DFT results

Task: estimate the PBE+D3(BJ) result for TiMo$_2$PtS$_8$ in P3m1 ((0001)-plane biaxial strain: +2%, cell clamped out of plane).
Answer: calculated VBM–CBM gap 0.0 eV